Formula; Space group; System; Functional; Remark; Result
gaseous CI; -; -; ωB97M-V//PBE0-D3(BJ); -; electronic ground-state spin multiplicity 2
amorphous InGaZnO4; -; "metal with a share of the trapped electrons at an O vacancy holding one H (charge -1; with two electrons trapped on metals)"; r2SCAN meta-GGA; "such values missed their lab check; a learned potential made the glass; some sites may ionize in a larger cell; some sites aren't minima in HSE06; some sites include a lasting rearrangement of the glass; most sites are probably less stable than at charge +1"; "average absolute value of e²qQ/h (C_Q) for ⁷¹Ga at 25 such sites occupied by gallium 20.7 MHz; minimum magnitude of C_Q(⁷¹Ga) over 25 such Ga sites 10.5 MHz; upper end of the range of unsigned ⁷¹Ga quadrupole couplings C_Q at 25 such gallium sites 40.4 MHz; site-to-site variation (1σ) in the magnitude of the ⁷¹Ga nuclear quadrupole coupling constant C_Q among 25 gallium sites 7.2 MHz"
a-HfO2/a-In2O3 stack; -; "Hf atom (bonded to 6 O at 2.00 to 2.24 Å; 5.7 Å into the amorphous HfO2 from the interface) in a stack"; r2SCAN ΔSCF on HSE06 geometries; "atoms' shifts narrowly missed their lab check; one small model of the interface; the frozen core made Hf's shifts 21% too large in test molecules"; Hf 4f binding energy shift relative to the average inside the amorphous HfO2 0.13 eV
aqueous complexation reaction [In(H2O)6]³⁺ + H2P2O7²⁻ = [In(H2P2O7)(H2O)5]⁺ + H2O; -; ligand, in any protonation state: pyrophosphate; ωB97M-V/SMD//B3LYP-D4 with no outer waters; "this method missed its lab check; the method's mean absolute error on like measurements is 8.1 log units"; "log K for binding at 25 °C 17.3; standard reaction free energy ΔG° at 25 °C -98.8 kJ mol⁻¹"
theta-Al2O3; C2/m; F at the O position complexed with interstitial H (F_O–H_i), in its lowest form at each charge; HSE06 hybrid DFT; "the pair may not be bound; not checked against measurements"; "CTL (+2/0) referenced to the valence band edge, cell volume changed hydrostatically by -1.5% 3.662 eV; CTL (+2/0) referenced to the valence band edge, cell volume changed hydrostatically by +1.5% 3.640 eV; thermodynamic transition level ε(+2/0) relative to the valence band maximum under -2% biaxial strain in the (001) plane 3.609 eV; thermodynamic transition level ε(+2/0) relative to the valence band maximum under +2% biaxial strain in the (001) plane 3.697 eV; ε(+2/0) − E_VBM under [100] uniaxial stress at -1% strain 3.663 eV; ε(+2/0) − E_VBM under [100] uniaxial stress at +1% strain 3.640 eV"
thermal ALD of Ni2Si on Ni-terminated δ-Ni2Si(100) (axes b < a < c) from Ni(dmap)2, then Si3H8; -; doses: 10 Pa for 2 s then 100 Pa for 10 s, with 5 s purges, dmap: 1-dimethylamino-2-propoxide; a mean-field microkinetic model on rev-vdW-DF2 (worse than guessing on published processes); "this model missed its lab check; growth from the precursor alone may be false; the model has no sink for the precursor's carbon, so any that stays limits growth; saturation is unsure, as dense layers rebuild the surface; no growth of Ni2Si, with solid SiO2 favoured; that may be false, as this functional puts deposition too far uphill"; "net GPC (Ni, 100 °C) 0.00 atoms/nm²; net GPC (Si, 100 °C) 0.00 atoms/nm²; net GPC (Ni, 200 °C) 0.011 atoms/nm²; net GPC (Si, 200 °C) 0.023 atoms/nm²; net GPC (Ni, 300 °C) 0.018 atoms/nm²; net GPC (Si, 300 °C) 0.036 atoms/nm²"
α-cristobalite SiO2(101) with 4.9 single silanols per nm²; -; "surface O atom (bonded to Si, and to Sn of the adsorbate; 0.4 Å below the adsorbate-free surface's top heavy atom) beside the adsorbed product of the step Sn-O-H* + HfCl4 → Sn-O-HfCl3* + HCl (earlier: SnCl4 binds at O-H and loses Cl as HCl, then H2O replaces the grafted group's Cl with OH, releasing HCl (three times)), coverage 0.61 per nm²"; HSE06 ΔSCF on r2SCAN+rVV10 geometries; "its lab check passed, but had no case like this; the product may have lower forms"; "O 1s binding energy (referenced to the vacuum level of the adsorbate-free surface, calibrated to one measured line) 537.50 eV; ΔE_B(O 1s) relative to the substrate line -0.45 eV"
gas-phase reaction Rh(thd)(C2H4)2 → Rh(C2H4)2 + thd; -; thd: 2,2,6,6-tetramethyl-3,5-heptanedionato; a collision-limit estimate on ωB97M-V//PBE0-D3(BJ); not checked against measurements; "maximum possible log10 k∞ at 200 °C, k∞ in s⁻¹ -17.8; maximum possible log10 k∞ at 300 °C, k∞ in s⁻¹ -10.8; maximum possible log10 k∞ at 400 °C, k∞ in s⁻¹ -5.9"